First-principles data

Crystal & Space group & System & Method & Remark & Result \\
\hline
intermetallic MgNi$_2$Zn$_3$ & P6/mmm, No. 191 & - & PET-OMat-S (machine-learned potential) & - & V/N 15 Å³/atom \\
Cu4Sn & I4/m & +1.6% biaxial strain in the (001) plane, other dimensions held & PET-MAD-S 1.6 (machine-learned potential) & without LO-TO splitting & maximum zone-center phonon frequency (no LO-TO splitting) 177 cm^-1 \\